Computed values

With rev-vdW-DF2, we obtain for the surface reaction CHCHCHCHCH(ads) + O(ads) → CHCHCCHCH(ads) + OH(ads) on Mo(110) a transition-state C–H bond length for the bond being broken of 1.50 Å, a d(H–O) at the transition state for the incipient bond of 1.25 Å, a ν$_{imag}$ of the transition state (magnitude, slab frozen) of 1425 cm-1, a net Bader charge on the adsorbate in the activated complex of -2.64 e and a ZPE correction to the forward barrier of -0.17 eV.
With rev-vdW-DF2, we obtain for the surface reaction CHC(O)CHC(C)O(ads) + O(ads) → CC(O)CHC(C)O(ads) + OH(ads) on Rh(211) a transition-state C–H bond length for the bond being broken of 1.36 Å, a d(H–O) at the transition state for the incipient bond of 1.27 Å, a ν$_{imag}$ of the transition state (magnitude, slab frozen) of 1489 cm-1, a net Bader charge on the adsorbate in the activated complex of -1.75 e and a ZPE correction to the forward barrier of -0.13 eV.
With rev-vdW-DF2, we obtain for the reaction cyclo[CCHCHCHCH]* → cyclo[CCCHCHCH]* + H* on Si-terminated C49-TiSi2(021) (axes a < c < b) a transition-state C–H bond length for the bond being broken of 1.54 Å, a ν$_{imag}$ of the transition state (magnitude, slab frozen) of 903 cm-1, a net Bader charge on the adsorbate in the activated complex of -2.01 e and a ZPE correction to the forward barrier of -0.10 eV.
With rev-vdW-DF2, we obtain for the surface reaction CCH$_2$CHCCCH$_2$CHC(ads) + O(ads) → CCHCH$_2$CCCHCHC(ads) + OH(ads) on Ir(111) a transition-state C–H bond length for the bond being broken of 1.40 Å, a d(H–O) at the transition state for the incipient bond of 1.28 Å, a ν$_{imag}$ of the transition state (magnitude, slab frozen) of 1508 cm-1, a net Bader charge on the adsorbate in the activated complex of -1.41 e and a ZPE correction to the forward barrier of -0.14 eV.
With rev-vdW-DF2, we obtain for the reaction Ru(CH2CHCHCH2)(PhEt)* → Ru(CH2CHCHCH)(PhEt)* + H* on Ru(10-11) (PhEt: ethylbenzene) (remark: the barrier may be far too high, as the path may not begin at the reactant's lowest pose) a transition-state C–H bond length for the bond being broken of 1.55 Å, a ν$_{imag}$ of the transition state (magnitude, slab frozen) of 938 cm-1, a net Bader charge on the adsorbate in the activated complex of -0.72 e and a ZPE correction to the forward barrier of -0.13 eV.
Calculations on CH$_2$C(CH)CH$_2$* decomposition to CH$_2$C(C)CH$_2$* + H* over Mo/N-terminated β-Mo$_2$N(001) with rev-vdW-DF2 (remark: the program warned about an electronic state) yield a transition-state C–H bond length for the bond being broken of 1.56 Å, a ν$_{imag}$ of the transition state (magnitude, slab frozen) of 699 cm-1, a net Bader charge on the adsorbate in the activated complex of -1.32 e and a ZPE correction to the forward barrier of -0.09 eV.
Calculations on Ir(CH$_2$CHCH$_2$)$_3$* ⟶ Ir(CH$_2$CHCH$_2$)$_2$(CH$_2$CHCH)* + H* at the Si-terminated (011) facet of IrSi (lattice constants b < a < c) with rev-vdW-DF2 yield a transition-state C–H bond length for the bond being broken of 1.55 Å, a ν$_{imag}$ of the transition state (magnitude, slab frozen) of 748 cm-1, a net Bader charge on the adsorbate in the activated complex of -0.80 e and a ZPE correction to the forward barrier of -0.16 eV.
Calculations on the reaction Co(C2H5)Cl* → Co(C2H4)Cl* + H* on Co(0001) with rev-vdW-DF2 yield a transition-state C–H bond length for the bond being broken of 1.45 Å, a ν$_{imag}$ of the transition state (magnitude, slab frozen) of 683 cm-1, a net Bader charge on the adsorbate in the activated complex of -0.55 e and a ZPE correction to the forward barrier of -0.13 eV.
Calculations on *CH$_3$CH$_2$CH$_2$C → *CH$_3$CH$_2$CHC + *H over Pt(111) with rev-vdW-DF2 yield a transition-state C–H bond length for the bond being broken of 1.62 Å, a ν$_{imag}$ of the transition state (magnitude, slab frozen) of 698 cm-1, a net Bader charge on the adsorbate in the activated complex of 0.04 e and a ZPE correction to the forward barrier of -0.14 eV.
With rev-vdW-DF2, we obtain for conversion of the ring species cyclo[CH$_2$CH$_2$CH$_2$CH$_2$CH$_2$]* to cyclo[CH$_2$CH$_2$CH$_2$CH$_2$CH]* with release of H* onto Ni(111) a transition-state C–H bond length for the bond being broken of 1.63 Å, a ν$_{imag}$ of the transition state (magnitude, slab frozen) of 805 cm-1, a net Bader charge on the adsorbate in the activated complex of -0.10 e and a ZPE correction to the forward barrier of -0.15 eV.
Calculations on the reaction Ti(C2H5)Br3* → Ti(C2H4)Br3* + H* on Al-terminated γ-TiAl(110) with rev-vdW-DF2 (remark: further bonds break past the saddle) yield a transition-state C–H bond length for the bond being broken of 1.55 Å, a ν$_{imag}$ of the transition state (magnitude, slab frozen) of 534 cm-1, a net Bader charge on the adsorbate in the activated complex of -1.42 e and a ZPE correction to the forward barrier of -0.12 eV.
Calculations on the reaction CH2C(O)CHNCH2O* + O* → CH2C(O)CHNCHO* + OH* on Cu(111) with rev-vdW-DF2 yield a transition-state C–H bond length for the bond being broken of 1.35 Å, a d(H–O) at the transition state for the incipient bond of 1.26 Å, a ν$_{imag}$ of the transition state (magnitude, slab frozen) of 1489 cm-1, a net Bader charge on the adsorbate in the activated complex of -1.89 e and a ZPE correction to the forward barrier of -0.17 eV.